Computed values

Q: What does RPBE//rev-vdW-DF2 give for the reaction MoNBr2* → MoNBr* + Br* on Mo/N-terminated β-Mo2N(001) (remark: the saddle has no imaginary mode on a rigid slab; an earlier saddle may be higher)?
A: The activation barrier relative to the adsorbed reactant is 0.46 eV.

Task: estimate the RPBE//rev-vdW-DF2 result for CCHCC(a) → CCHC(a) + C(a) on the iridium (211) surface.
Answer: activation barrier relative to the adsorbed reactant 1.48 eV